H3PO4-promoted hydrolytic cleavage of the Si–O bond of Si(NHSiH3)(OSiH3)(OH)-OSiH3 (a cluster representing silicon oxynitride) in water, 3 further explicit waters, etchant at 1 mol/L, associative path
functional: ωB97M-V/C-PCM//B3LYP-D4
remark: this method missed its lab check
G(reactant complex) − G(separated reactants) at 25 °C: 36.2 kJ/mol
activation free energy from the separated reactants to the first transition state (Si–O bond formation) at 25 °C: 65.5 kJ/mol
ΔG(INT1, adduct) at 25 °C relative to separated reactants: 65.9 kJ/mol
relative Gibbs energy of TS2 (2 H transfers, 25 °C, separated reactants = 0): 69.0 kJ/mol
Gibbs free energy of the second intermediate (adduct) relative to the separated reactants at 25 °C: 39.2 kJ/mol
Gibbs energy ΔG of transition state 3 (involving 2 hydrogen transfers) at 25 °C referenced to the reactants at infinite separation: 96.9 kJ/mol

HF-induced Si–O bond scission in Si(OSiH3)2(CH3)–OSiH3 (low-k OSG cluster model) in water, 3 further explicit waters, etchant at 1 mol/L, associative path
functional: r²SCAN-D4/SMD//B3LYP-D4
remark: this method missed its lab check
G(reactant complex) − G(separated reactants) at 25 °C: 33.0 kJ/mol
first transition-state Gibbs energy referenced to infinitely separated reactants (silicon–fluorine bond formation and 2 hydrogen transfers, 25 °C): 63.2 kJ/mol
ΔG(INT) vs. separated reactants (adduct, 25 °C): 64.0 kJ/mol
ΔG of the product complex vs. separated reactants (25 °C): 22.7 kJ/mol

bond-cleaving attack of HF, accompanied by H3PO4, on the Si–N bond of the Si3N4 cluster model Si(OH)3-NHSiH3 in water, 3 further explicit waters, etchant at 1 mol/L, its parts already together, associative path
functional: ωB97M-V/C-PCM//B3LYP-D4
remark: this method missed its lab check
G(reactant complex) − G(separated reactants) at 25 °C: 26.7 kJ/mol
activation free energy from the separated reactants to the first transition state (Si–F bond formation) at 25 °C: 49.1 kJ/mol
ΔG(INT) vs. separated reactants (adduct, 25 °C): 2.7 kJ/mol
ΔG of the product complex vs. separated reactants (25 °C): -47.9 kJ/mol

Si-Si bond cleavage in Si(SiH3)2(OH)-SiH3 (a cluster model of silicon) by H3PO4 in aqueous solution, 3 further explicit waters, etchant at 1 mol/L, direct path with no adduct
functional: ωB97M-V/SMD//B3LYP-D4
remark: this method missed its lab check
G(reactant complex) − G(separated reactants) at 25 °C: 22.0 kJ/mol
Gibbs energy of the transition state relative to the separated reactants (Si-O forms, Si-Si breaks and H transfer, 25 °C): 121.2 kJ/mol
ΔG of the product complex vs. separated reactants (25 °C): -75.7 kJ/mol

oxidation by aqueous peracetic acid (PAA) of the Ge–Ge bond in germanium modeled as a GeH2(GeH3)–GeH3 cluster, 3 further explicit waters, etchant at 1 mol/L, one-step oxidation
functional: ωB97M-V/C-PCM//B3LYP-D4
remark: this method missed its lab check
G(reactant complex) − G(separated reactants) at 25 °C: 40.5 kJ/mol
ΔG of the product complex vs. separated reactants (25 °C): -311.4 kJ/mol

the aqueous cleavage of the Si-Ge bond of Si(GeH3)(OH)2-GeH3 (a cluster model of SiGe) by water (helped by ethylenediamine), 3 further explicit waters, etchant at 1 mol/L, associative path
functional: ωB97M-V/C-PCM//B3LYP-D4
remark: this method missed its lab check
G(reactant complex) − G(separated reactants) at 25 °C: 3.6 kJ/mol
Gibbs free energy of the first transition state (Si-O bond formation and H transfer) relative to the separated reactants at 25 °C: 32.4 kJ/mol
ΔG(INT1, adduct) at 25 °C relative to separated reactants: 14.1 kJ/mol
ΔG(separated reactants → Int2) at 25 °C, with the bond cleaved and a new substituent on the central atom: -15.8 kJ/mol
free energy of the third activated complex (H transfer) relative to the sum of the individual reactant free energies at 25 °C: 5.7 kJ/mol
ΔG of the product complex vs. separated reactants (25 °C): -88.9 kJ/mol

the aqueous oxidation of the Si-Si bond of SiH2(OH)-SiH3 (a cluster model of silicon) by peracetic acid, 3 further explicit waters, etchant at 1 mol/L, multistep oxidation
functional: LC-ωPBE-D3(BJ)/SMD//B3LYP-D4
remark: this method missed its lab check
G(reactant complex) − G(separated reactants) at 25 °C: 18.3 kJ/mol
ΔG(INT) vs. separated reactants (adduct, 25 °C): 82.0 kJ/mol
Gibbs free energy change from the free reactants to the second transition state (Si–O bond forms as the Si–Si and O–O bonds break) at 25 °C: 101.8 kJ/mol
ΔG of the product complex vs. separated reactants (25 °C): -512.1 kJ/mol

B–F cleavage of [BF3-F]⁻(aq) by OH⁻(aq), 3 further explicit waters, etchant at 1 mol/L, direct path with no adduct
functional: ωB97M-V/SMD//B3LYP-D4
remark: this method missed its lab check; continuum solvation is poor at so high a charge
G(reactant complex) − G(separated reactants) at 25 °C: 33.8 kJ/mol
ΔGTS vs. isolated reactants (B–O formation + B–F scission + H transfer, T = 25 °C): 189.2 kJ/mol
ΔG of the product complex vs. separated reactants (25 °C): -10.8 kJ/mol

the aqueous cleavage of the Sn-O bond of Sn(OH)3-OZn(OH)(H2O)2 (a cluster model of an oxide of In, Ga, Zn or Sn, such as IGZO or ITO) by F⁻, 3 further explicit waters, etchant at 1 mol/L, a path on which the metal first binds the new group
functional: ωB97M-V/C-PCM//B3LYP-D4
remark: this method missed its lab check; includes the metal's uptake of water; the metal may hold too few waters; forms with a further bridge, which can be much lower, were left out
G(reactant complex) − G(separated reactants) at 25 °C: -99.0 kJ/mol
activation free energy from the separated reactants to the first transition state (Sn–F bond formation) at 25 °C: -63.2 kJ/mol
free energy at 25 °C of the intermediate with the bond unbroken and a new non-aqua ligand on the metal centre, relative to the isolated reactants: -120.4 kJ/mol
Gibbs free energy of TS2 (Sn–O bond cleavage) relative to the separated reactants at 25 °C: -68.8 kJ/mol
ΔG of the product complex vs. separated reactants (25 °C): -99.8 kJ/mol

aqueous oxidation of the Si-Si bond of Si(BH3⁻)(SiH3)(OH)-SiH3 (a cluster model of silicon with boron) by peracetic acid, 3 further explicit waters, etchant at 1 mol/L, one-step oxidation
functional: r²SCAN-D4/SMD//B3LYP-D4
remark: this method missed its lab check
G(reactant complex) − G(separated reactants) at 25 °C: 12.5 kJ/mol
Gibbs energy of the transition state relative to the separated reactants (2 Si-O bonds form, Si-Si breaks, O-O breaks and 5 H transfers, 25 °C): 57.2 kJ/mol
ΔG of the product complex vs. separated reactants (25 °C): -494.1 kJ/mol

Ge–Si bond cleavage in Ge(GeH3)2(OH)-SiH3 (a cluster model of SiGe) by HF2⁻ in aqueous solution, 3 further explicit waters, etchant at 1 mol/L, direct path with no adduct
functional: LC-ωPBE-D3(BJ)/SMD//B3LYP-D4
remark: this method missed its lab check
G(reactant complex) − G(separated reactants) at 25 °C: 23.2 kJ/mol
Gibbs energy at 25 °C of transition state 1 (Ge–F formation with Ge–Si scission) with respect to the infinitely separated reactants: 161.4 kJ/mol
G_rel of the intermediate after bond scission and attachment of a new group to the center (25 °C, reference: separated reactants): 152.3 kJ/mol
relative free energy of the second transition structure (H transfer) at 25 °C, with the sum of the isolated reactants set to zero: 153.4 kJ/mol
ΔG of the product complex vs. separated reactants (25 °C): 8.9 kJ/mol

the aqueous oxidation of the Si-B bond of Si(OH)3-BH3⁻ (a cluster model of boron-doped silicon) by H2O2, 3 further explicit waters, etchant at 1 mol/L, one-step oxidation
functional: LC-ωPBE-D3(BJ)/SMD//B3LYP-D4
remark: this method missed its lab check
G(reactant complex) − G(separated reactants) at 25 °C: 20.6 kJ/mol
Gibbs energy of the transition state relative to the separated reactants (Si-O forms, B-O forms, Si-B breaks, O-O breaks and H transfer, 25 °C): 170.5 kJ/mol
ΔG of the product complex vs. separated reactants (25 °C): -469.0 kJ/mol